Calculated properties

When the (100) facet of Zr2N (space group P4_2/mnm, #136) (8.1 Å film) is calculated with DFT-PBE (remark: doubtful: it includes the strain energy of another functional's geometry), the surface energy σ is 2.39 J/m2.